When Ga7NP6 in R3m, #160 is calculated with r2SCAN, the energy of formation is -0.42 eV per atom. When LaY3Si4 in Cm, #8 (Cm-type order, 39% pairs of dissimilar atoms) is calculated with r2SCAN, the energy of formation is -0.85 eV per atom. We ran vdW-DF2 on La2FeGaC in P4/mmm, #123 and found that its energy of formation is -0.38 eV per atom. When FeV2Si2 in P4/mbm, #127 is calculated with r2SCAN (remark: doubtful), the energy of formation is -0.39 eV per atom. When Cu2CdGeSe2Te2 in C2, #5 is calculated with HSE06, the energy of formation is -0.38 eV per atom. We ran WC on Ga3AlNBi3 in Pmm2, #25 (remark: doubtful: it includes the strain energy of another functional's geometry) and found that its energy of formation is 0.09 eV per atom. We ran r2SCAN on Nb3HfSi2Sn2 in P-6m2, #187 and found that its energy of formation is -0.30 eV per atom. We ran AM05 on CrNbCN in P4/mmm (remark: doubtful: it includes the strain energy of another functional's geometry) and found that its energy of formation is -0.48 eV per atom. When MnCo2B4 in Immm is calculated with PET-OMat-S (machine-learned potential), the energy of formation is -0.34 eV per atom. When TiPt6Ge6 in P6/mmm, #191 is calculated with PBEsol, the energy of formation is -0.24 eV per atom. When SiTe2 in P6_3/mmc, #194 is calculated with PET-OMat-S (machine-learned potential) (remark: doubtful: it includes the strain energy of another functional's geometry), the energy of formation is 0.26 eV per atom. When BeCdGe2P4 in I-4, #82 is calculated with LDA (remark: doubtful: it includes the strain energy of another functional's geometry), the energy of formation is -0.15 eV per atom. When AuSnSb in C2 is calculated with r2SCAN, the energy of formation is -0.09 eV per atom. We ran r2SCAN on Hg2Zn5Se2Te5 in R3m, #160 and found that its energy of formation is -0.48 eV per atom. When Ti4MnPd3 in P4/mmm, #123 is calculated with PBEsol, the energy of formation is -0.52 eV per atom. We ran r2SCAN on CsHg2TlTe4 in I222, #23 and found that its energy of formation is -0.44 eV per atom. When Pb5SiC4 in R3m is calculated with r²SCAN+rVV10, the energy of formation is 0.79 eV per atom. When Mn2N in P6_3/mmc, #194 is calculated with optB88-vdW, the energy of formation is -0.45 eV per atom. When Si5Ge4Sn in Imm2, #44 is calculated with r2SCAN, the energy of formation is 0.06 eV per atom. When SrAuPb2Ge in I4mm is calculated with PET-OMAD-S (machine-learned potential), the energy of formation is -0.35 eV per atom. When FeCo2NiPd in P-1, #2 (P-1-type order, 80% pairs of dissimilar atoms) is calculated with r2SCAN (remark: doubtful: it includes the strain energy of another functional's geometry), the energy of formation is 0.02 eV per atom. We ran r²SCAN-L on Nb2C in Pnnm, #58 (remark: doubtful: it includes the strain energy of another functional's geometry) and found that its energy of formation is -0.58 eV per atom. In the lab, Nb2C (hexagonal) shows a formation enthalpy of -186.2 kJ/mol (298 K). When Hf3SnC4 in Pm, #6 is calculated with r2SCAN, the energy of formation is 0.18 eV per atom. We ran PBEsol on IrCo2CuAl4 in R-3m, #166 and found that its energy of formation is -0.59 eV per atom. We ran PBEsol+SOC on Mg4RuAg3 in P4/mmm, #123 (remark: doubtful: it includes the strain energy of another functional's geometry) and found that its energy of formation is -0.11 eV per atom. We ran rev-vdW-DF2 on Sn2NbSe2Te4 in P3m1, #156 and found that its energy of formation is -0.25 eV per atom. We ran HSE06 on MoFe4Au in F-43m (remark: doubtful: it includes the strain energy of another functional's geometry) and found that its energy of formation is 0.25 eV per atom. We ran HSE06 on Hf2SnGeO8 in Cmmm, #65 (remark: doubtful: it includes the strain energy of another functional's geometry) and found that its energy of formation is -2.69 eV per atom. We ran PBEsol on Na3MnCl5 in I4/mcm, #140 and found that its energy of formation is -1.49 eV per atom. We ran PET-MAD-S 1.6 (machine-learned potential) on Hf2S2TeSe in Imm2 and found that its energy of formation is -1.54 eV per atom. We ran PBEsol on MgGa2SnN4 in Pmm2, #25 (remark: doubtful: two programs disagree under PBEsol) and found that its energy of formation is -0.29 eV per atom. When MgTi2Pt4Zn in R-3m is calculated with r²SCAN+SOC, the energy of formation is -0.85 eV per atom.